Simulation summary

Formula & Symmetry & Case & Theory & Remark & Result \\
\hline
Sc₅As₄S (110) surface & I4/m, no. 87 & thickness t = 12.0 Å & PBEsol & - & average DOS within approximately ±0.2 eV of the Fermi level 0.216 states/eV per atom \\
CoNiAs & F-43m & (110) surface, 3.8 Å film & WC & doubtful: it includes the strain energy of another functional's geometry & γ_surf 1.67 J m⁻² \\
Sc2ZrAl5 & I4/mmm & neutral Zr vacancy, 32-atom cell, from the pure elements & MS-B86bl & doubtful: it includes the strain energy of another functional's geometry & E_form 2.82 eV \\
CrIr₂Rh & I4/mmm, no. 139 & neutral iridium vacancy (V_Ir), supercell of 32 atoms & r2SCAN & - & average nearest-neighbor outward relaxation at the defect site -0.020 Å; largest displacement magnitude among host-lattice atoms 0.056 Å \\
Ta₃Nb₅C₄ & P3m1, no. 156 & tungsten incorporated on the tantalum sublattice (W_Ta) (site 1 of 3), 1 out of 12 & r2SCAN & - & average DOS within approximately ±0.4 eV of the Fermi level 0.340 states/eV per atom \\
HfTi4N5 & I4/mmm & - & PBEsol & - & frequency of the lowest Γ-point optical mode (negative values denote imaginary frequencies) 119.8 cm-1 \\
TiHf₅C₅N & P2/m, no. 10 & - & r2SCAN+SOC & - & average DOS within approximately ±0.4 eV of the Fermi level 0.154 states/eV per atom \\
Ti6SnSb2 & P-62m & (10-10) surface, 6.2 Å film & r2SCAN & - & work function φ 4.06 eV \\
ScZr₅Zn₄ (110) surface & P4/mmm, no. 123 & thickness t = 6.9 Å & r2SCAN & - & γ_surf 1.64 J m⁻² \\
LaRuIrGa2 & I-4m2 & - & vdW-DF-cx & doubtful: it includes the strain energy of another functional's geometry & ΔH_f -0.54 eV per atom \\
ZrTiV₂N₄ & R3̄m, no. 166 & boron incorporated on the nitrogen sublattice (B_N) (next to 3 Ti and 3 Zr), doped with 12.5% boron & PBEsol & - & average DOS within approximately ±0.4 eV of the Fermi level 0.606 states/eV per atom \\
BaAg₂SnS₂Se₂ & C2, no. 5 & - & HSE06 & - & calculated smallest valence-to-conduction band gap at the same k-point 1.726 eV \\
Ti₃Ta₂Nb₂Ru₇ & Pm, no. 6 & neutral titanium vacancy (V_Ti) (site 3 of 3), supercell of 28 atoms & r2SCAN & - & average DOS within approximately ±0.4 eV of the Fermi level 0.621 states/eV per atom \\
Sc₃In₂AlN₆ & Amm2, no. 38 & - & PBEsol & - & calculated maximum gap around the Fermi energy 0.776 eV; calculated occupied-unoccupied gap 0.776 eV \\
MgFeIr₂ (110) surface & Fm3̄m, no. 225 & thickness t = 4.3 Å & r2SCAN & - & average DOS within approximately ±0.2 eV of the Fermi level 0.995 states/eV per atom; DOS spin polarization near E_F -1.55 %; largest single-site spin moment (m_max) 3.197 μB \\
CsGaSe2 & C2/c & In substituting for Ga, 1 in 8 & r2SCAN+SOC & doubtful: it includes the strain energy of another functional's geometry & substitution energy 0.24 eV \\
Ba₂SrCr₂O₈ & R3m, no. 160 & fluorine incorporated on the oxygen sublattice (F_O) (site 1 of 4), 1 out of 16 & r2SCAN & - & average DOS within approximately ±0.4 eV of the Fermi level 0.313 states/eV per atom; DOS spin polarization near E_F 100 %; M_tot per cell 5 μB; largest single-site spin moment (m_max) 1.521 μB \\
GdSeO₃Cl & Pnma, no. 62 & nitrogen incorporated on the oxygen sublattice (N_O) (2-fold site), 1 out of 12 & PBEsol & - & substitution energy 4.79 eV \\
NaAlSe2 & I-42d & P substituting for Se, 1 in 16 & HSE06 & - & calculated maximum gap around the Fermi energy 1.826 eV; calculated occupied-unoccupied gap 1.634 eV; M_tot per cell 1 μB; largest single-site spin moment (m_max) 0.458 μB \\
2H-SiC & P6₃mc, no. 186 & rhodium incorporated on the silicon sublattice (Rh_Si), 1 out of 36 & HSE06 & - & calculated occupied-unoccupied gap 0.000 eV \\
Cd₄At₇Cl & P1, no. 1 & - & PET-MAD-S 1.6 (machine-learned potential) & - & transverse elastic wave velocity in the polycrystal 0.763 km/s; elastic Debye temperature θ_D 73.12 K \\
YZr11 & P6/mmm & neutral Zr vacancy (next to 11 Zr), 36-atom cell & LDA & - & average DOS within approximately ±0.4 eV of the Fermi level 1.331 states/eV per atom \\
Ru2Co3Ni2 & R3m & - & r2SCAN & - & average DOS within approximately ±0.2 eV of the Fermi level 1.137 states/eV per atom; DOS spin polarization near E_F -31.13 %; largest single-site spin moment (m_max) 2.057 μB \\
HfZrNb₂Sn₂ & Fmm2, no. 42 & - & r2SCAN & - & average DOS within approximately ±0.4 eV of the Fermi level 0.552 states/eV per atom; modulus of rigidity (Hill average) 45.31 GPa; E_VRH 122.0 GPa; Poisson's ratio (Hill) 0.347; isotropic aggregate V_P 4.606 km/s; transverse elastic wave velocity in the polycrystal 2.231 km/s \\
In2Ga3Al3Sb8 & P1 & neutral O interstitial, 32-atom cell & HSE06 & - & calculated maximum gap around the Fermi energy 0.790 eV; calculated occupied-unoccupied gap 0.790 eV \\
Bi2S2Te & R3m & sheet, 2 layers & mTASK & - & calculated smallest valence-to-conduction band gap at the same k-point 1.135 eV \\
Sn₂Ge₄SeTe₅ & P3m1, no. 156 & bismuth incorporated on the tin sublattice (Bi_Sn) (3-fold site), 1 out of 6 & PBEsol & - & lattice parameter a 4.172 Å; lattice parameter c 21.36 Å; mean distance between the dopant and its 3 nearest neighbours 2.920 Å; change in average atomic volume -0.265 % \\
PtAg₈ & I4/mmm, no. 139 & - & r2SCAN+SOC & doubtful: it includes the strain energy of another functional's geometry & ΔH_f -0.01 eV per atom \\
Cu2InBS4 & I-4 & P substituting for S, 1 in 20 & r2SCAN+rVV10 & - & M_tot per cell 1 μB; largest single-site spin moment (m_max) 0.170 μB \\
Ni₄Au₂CuAg₂ & C2/m, no. 12 & - & PBEsol & - & calculated energy band gap 0.00 eV \\
YTaAl & P4/nmm, no. 129 & neutral tantalum on the aluminum site (Ta_Al), supercell of 24 atoms & BLYP & - & average DOS within approximately ±0.4 eV of the Fermi level 0.972 states/eV per atom \\
Ta2VNi6Zn3 & Cmmm & - & PET-OMat-S (machine-learned potential) & - & ΔH_f -0.24 eV per atom \\